Calculated properties

Within r²SCAN, Pt5PdGe2Si (Amm2) (at 9 GPa) is found to have a lattice constant a of 3.543 Å, a b lattice parameter of 11.31 Å, a c lattice constant of 6.511 Å, a ρ_calc of 15.97 g/cm^3, a mean NN distance of 2.470 Å and a minimum distance from Si to its nearest neighbors of 2.458 Å.
Within GGA-PBEsol, RuCoCu₄Al₆ (P2/m, No. 10) (P = 3 GPa) is found to have a lattice constant a of 4.859 Å, a b lattice parameter of 4.674 Å, a c lattice constant of 7.003 Å, a ρ_calc of 6.019 g/cm^3, a mean NN distance of 2.461 Å and a minimum distance from Al to its nearest neighbors of 2.353 Å.
In experiments on unstrained CuI (marshite, F-43m), the density is 5.67 g/cm³. Within PBE+D3(BJ), CuI (copper(I) iodide) (P4/nmm, No. 129) (uniaxial strain ε = -1% along [110]) is found to have a lattice constant a of 4.033 Å, a c lattice constant of 6.256 Å, a ρ_calc of 6.217 g/cm^3, a mean NN distance of 2.660 Å, a minimum distance from I to its nearest neighbors of 2.660 Å and a d_max from I to its first coordination shell of 2.660 Å.
When Pb3P2O8 (low-temperature monoclinic, C2/c) is measured, the density is 7.43 g/cm³ (single crystal, X-ray density). β-Pb₃P₂O₈ was studied in rev-vdW-DF2, where its lattice constant a equals 5.493 Å, its c lattice constant equals 20.26 Å, its ρ_calc equals 7.637 g/cm^3, its mean NN distance equals 1.762 Å, its minimum distance from Pb to its nearest neighbors equals 2.375 Å and its d_max from Pb to its first coordination shell equals 2.603 Å.
Within GGA-PBE, HfWO4 (Pc) (+1% biaxial strain in the (001) plane) is found to have a lattice constant a of 5.112 Å, a b lattice parameter of 5.120 Å, a c lattice constant of 5.283 Å, a ρ_calc of 10.49 g/cm^3, a mean NN distance of 2.065 Å and a minimum distance from W to its nearest neighbors of 1.992 Å.
Within PBE+D3(BJ), Mo₂SSe₂Te (P3m1, No. 156) is found to have a lattice constant a of 3.298 Å, a c lattice constant of 12.79 Å, a ρ_calc of 7.024 g/cm^3, a mean NN distance of 2.521 Å, a minimum distance from Te to its nearest neighbors of 2.708 Å and a d_max from Te to its first coordination shell of 2.708 Å.
TiTa₂Al₉ (Fmmm, No. 69) ((001) in-plane biaxial strain of +1%) was studied in GGA-PBEsol, where its lattice constant a equals 5.460 Å, its b lattice parameter equals 8.617 Å, its c lattice constant equals 16.17 Å, its ρ_calc equals 5.697 g/cm^3, its mean NN distance equals 2.689 Å and its minimum distance from Ti to its nearest neighbors equals 2.668 Å.
Within GGA-PBE, Zn₅S₄Se (R3m, No. 160) is found to have a lattice constant a of 3.891 Å, a c lattice constant of 47.69 Å, a ρ_calc of 4.255 g/cm^3 and a mean NN distance of 2.367 Å.
Gd₃Pt₆Ga₂ (Im3̄m, No. 229) was studied in PBE+U, where its lattice constant a equals 9.577 Å.
Within GGA-PBEsol, GeSiCSn (Pmm2, No. 25) (P = 10 GPa) is found to have a lattice constant a of 3.068 Å, a b lattice parameter of 3.977 Å, a c lattice constant of 5.349 Å, a ρ_calc of 5.890 g/cm^3, a mean NN distance of 2.054 Å and a minimum distance from Sn to its nearest neighbors of 2.188 Å.
TiMoC (I4̄m2, No. 119) ((001) in-plane biaxial strain of +1%) was studied in GGA-PBE, where its lattice constant a equals 4.309 Å, its c lattice constant equals 8.495 Å, its ρ_calc equals 6.560 g/cm^3, its mean NN distance equals 2.038 Å, its minimum distance from Mo to its nearest neighbors equals 1.993 Å and its d_max from Mo to its first coordination shell equals 2.159 Å.
Within PBE+U, Sr4Cr6WO16 (C2) is found to have a lattice constant a of 13.59 Å, a b lattice parameter of 10.36 Å, a c lattice constant of 9.627 Å and an angle between the a and c axes of the conventional cell of 134.7 degrees.
Within GGA-PBE, Sn₃Si₄Ge₇ (R3m, No. 160) is found to have a lattice constant a of 4.145 Å, a c lattice constant of 71.20 Å, a ρ_calc of 4.595 g/cm^3, a mean NN distance of 2.476 Å, a minimum distance from Ge to its nearest neighbors of 2.412 Å and a d_max from Ge to its first coordination shell of 2.683 Å.
Co₂NiSi₆ (P3̄m1, No. 164) was studied in LDA, where its lattice constant a equals 3.754 Å, its c lattice constant equals 9.145 Å, its ρ_calc equals 5.134 g/cm^3 and its mean NN distance equals 2.272 Å.
Experimentally, BaFI (P4/nmm) has a density of 5.45 g/cm³ (Eu-doped). Experimentally, unstrained BaFI (E0_1 type, P4/nmm) has a = 4.66, c = 7.95 Å. PbFCl-type BaFI (uniaxial strain ε = -0.75% along [110]) was studied in GGA-PBE, where its lattice constant a equals 4.613 Å, its c lattice constant equals 8.604 Å, its ρ_calc equals 5.137 g/cm^3, its mean NN distance equals 3.002 Å, its minimum distance from Ba to its nearest neighbors equals 2.704 Å and its d_max from Ba to its first coordination shell equals 2.704 Å.
Within GGA-PBEsol, HgInGaTe4 (C2) is found to have a lattice constant a of 8.654 Å, a b lattice parameter of 12.14 Å, a c lattice constant of 6.120 Å, a ρ_calc of 6.536 g/cm^3 and a mean NN distance of 2.689 Å.
SnSi₆Ge₇ (C2, No. 5) was studied in GGA-PBEsol, where its lattice constant a equals 12.55 Å, its b lattice parameter equals 5.617 Å, its c lattice constant equals 8.878 Å, its ρ_calc equals 4.266 g/cm^3, its mean NN distance equals 2.413 Å and its angle between the a and c axes of the conventional cell equals 98.16 degrees.
Sn₂CO₆ (C222, No. 21) (P = 12 GPa) was studied in GGA-PBE, where its lattice constant a equals 4.112 Å, its b lattice parameter equals 8.947 Å, its c lattice constant equals 6.547 Å, its ρ_calc equals 4.763 g/cm^3, its mean NN distance equals 1.622 Å and its minimum distance from C to its nearest neighbors equals 1.375 Å.
In the lab, LaCoO3 (perovskite, R-3c) shows a density of 7.3 g/cm³ (from unit-cell volume). LaCoO3 (Imma) (no spin) was studied in GGA-PBE, where its lattice constant a equals 5.373 Å, its b lattice parameter equals 7.682 Å, its c lattice constant equals 5.496 Å, its ρ_calc equals 7.202 g/cm^3 and its mean NN distance equals 2.041 Å.
Hf4ZrTa5Si6 (P3) (+1.2% biaxial strain in the (0001) plane) was studied in GGA-PBEsol, where its lattice constant a equals 7.767 Å, its c lattice constant equals 5.292 Å, its ρ_calc equals 11.28 g/cm^3, its mean NN distance equals 2.661 Å, its minimum distance from Ta to its nearest neighbors equals 2.641 Å and its d_max from Ta to its first coordination shell equals 2.916 Å.
Within r²SCAN, GeSi₇C₈ (P3m1, No. 156) (uniaxial strain ε = -1% along [0001]) is found to have a lattice constant a of 3.099 Å, a c lattice constant of 20.08 Å, a ρ_calc of 3.632 g/cm^3, a mean NN distance of 1.880 Å, a minimum distance from Ge to its nearest neighbors of 1.920 Å and a d_max from Ge to its first coordination shell of 1.976 Å.
Within r²SCAN, AlGaHfMoO₈ (Cm, No. 8) ((010) in-plane biaxial strain of -2.4%) is found to have a lattice constant a of 12.17 Å, a b lattice parameter of 3.864 Å, a c lattice constant of 6.337 Å, a ρ_calc of 5.832 g/cm^3, a mean NN distance of 1.832 Å and a minimum distance from Mo to its nearest neighbors of 1.757 Å.
Ba₃InFeO₆ (R3̄c, No. 167) was studied in PBE+U, where its lattice constant a equals 10.36 Å and its c lattice constant equals 11.53 Å.
Within PBE+D3(BJ), Sn2S3Se (Cm) (Cm order with 38% unlike pairs) is found to have a lattice constant a of 24.31 Å, a b lattice parameter of 3.707 Å, a c lattice constant of 6.409 Å, a ρ_calc of 4.911 g/cm^3, a mean NN distance of 2.604 Å and an angle between the a and c axes of the conventional cell of 105.0 degrees.